{"formula": "FrZnCrF6", "sg": "Imma", "xc": "r2SCAN+U", "average net Bader charge per Fr atom [e]": 0.96, "average net Bader charge per Zn atom [e]": 1.54, "average net Bader charge per Cr atom [e]": 2.07, "average net Bader charge per F atom [e]": -0.76}
{"formula": "Ni3As", "sg": "I-4", "xc": "r2SCAN", "real part of the relative permittivity at 633 nm": -3.3, "imaginary relative permittivity (2nk) at 633 nm": 20}
{"formula": "Ba2Pd4Sn3As", "sg": "P-4m2", "xc": "r2SCAN", "orbital-resolved DOS at EF for Ba 5d (eV⁻¹ per Ba atom)": 0.50, "orbital-resolved DOS at EF for Pd 4d (eV⁻¹ per Pd atom)": 0.25, "orbital-resolved DOS at EF for Sn 5s (eV⁻¹ per Sn atom)": 0.043, "orbital-resolved DOS at EF for Sn 5p (eV⁻¹ per Sn atom)": 0.70, "orbital-resolved DOS at EF for As 4s (eV⁻¹ per As atom)": 0.024, "orbital-resolved DOS at EF for As 4p (eV⁻¹ per As atom)": 0.28}
{"formula": "Ni12AlSi3", "sg": "P4/mmm", "xc": "r2SCAN", "log-log slope of magnetic moment versus volume": 1.39, "incompressibility K [GPa]": 230}
{"formula": "CsRb2MgCl5", "sg": "Immm", "xc": "r2SCAN+rVV10", "E(VB) − E(VB−1) [eV]": 0.03}
{"formula": "Ca2Zn", "sg": "I4/mmm", "xc": "r2SCAN", "average net Bader charge per Ca atom [e]": 1.14, "average net Bader charge per Zn atom [e]": -2.29}
{"formula": "ScZr2P2", "sg": "P4/mbm", "xc": "r2SCAN", "⟨V_Bader⟩(Sc) [Å3]": 12.2, "⟨V_Bader⟩(Zr) [Å3]": 16.3, "⟨V_Bader⟩(P) [Å3]": 22.4}
{"formula": "DyRh5Si3", "sg": "P63/m", "xc": "r2SCAN", "electronic DOS at the Fermi energy [per eV per atom]": 0.36}
{"formula": "CeCoPH", "sg": "P4/nmm", "xc": "r2SCAN", "electron occupation of the 3p subshell per phosphorus atom": 3.6, "EF-referenced center of mass of the occupied P 3p partial DOS [eV]": -4.20, "electron occupation of the 1s subshell per hydrogen atom": 1.1, "EF-referenced center of mass of the occupied H 1s partial DOS [eV]": -4.22}
{"formula": "CsLaHgS3", "sg": "Cmcm", "xc": "r2SCAN", "r²SCAN bandgap excluding SOC [eV]": 2.36}
{"formula": "Li3WF7", "sg": "R3m", "xc": "r2SCAN+U", "energy above hull (E_hull) [meV/atom]": 55, "crystal density [g/cc]": 4.30}
{"formula": "ScRuIrSi", "sg": "F-43m", "xc": "r2SCAN", "dip position in the reflection spectrum [nm]": 400, "reflectivity at the dip [%]": 39}
{"formula": "Li4AlNbO6", "sg": "C2", "xc": "r2SCAN", "heat of formation [eV atom⁻¹]": -2.71}
{"formula": "BaIr2As2", "sg": "C2/c", "xc": "r2SCAN", "cell volume per atom [Å3/atom]": 22.3}
{"formula": "Ti2Pt9Sn", "sg": "P4/mmm", "xc": "r2SCAN", "unscreened intraband plasma energy [eV]": 1.93, "minimum principal-axis bare plasma energy ħω_p,min [eV]": 1.79, "solar absorptance of an opaque sample [%]": 40, "light transmittance τv of a 10 nm layer [%]": 9, "spectral width of the hyperbolic regime [eV]": 0.00, "mean imaginary part of the interband dielectric function from 800 to 2500 nm": 39}
{"formula": "Ti3AlC", "sg": "Cmcm", "xc": "r2SCAN", "color coordinate L*": 75, "a* value": 0.00, "CIE 1976 b* coordinate": 3, "metric chroma C*ab": 3}